DFT results

We ran r2SCAN on WRe₃ (#187) and found that its net magnetic moment is 0.00 μB per atom.
When Fe₃Al₂Si₃O₁₂ (#230) is calculated with r2SCAN+U (remark: the magnetic order is undecided), the net magnetic moment is 0.00 μB per atom.
We ran r2SCAN on TaCoGe (#62) and found that its net magnetic moment is 0.00 μB per atom.
When scheelite-type praseodymium(III) arsenate is calculated with r2SCAN (remark: 4f moments left out), the net magnetic moment is 0.00 μB per atom.
We ran r2SCAN on Ta₁₃W₃ (#38) and found that its net magnetic moment is 0.00 μB per atom.
We ran HSEsol on Y₂ZrO₅ (#62) and found that its net magnetic moment is 0.00 μB per atom.
When Ruddlesden-Popper Sr3Fe2O6 (I4/mmm) is calculated with r2SCAN, the net magnetic moment is 0.00 μB per atom.
When Li₂CdGeS₄ (#31) is calculated with r2SCAN, the net magnetic moment is 0.00 μB per atom.
We ran r2SCANh on LiNbO3-type lithium tantalate and found that its net magnetic moment is 0.00 μB per atom.
We ran r2SCAN on Rb₂AgCrCl₆ (#225) and found that its net magnetic moment is 0.00 μB per atom.
When Al4GeSb2Te (I-42m) is calculated with r2SCAN+rVV10, the net magnetic moment is 0.00 μB per atom.
When Ba₃Sb₂O (#55) is calculated with r2SCAN, the net magnetic moment is 0.00 μB per atom.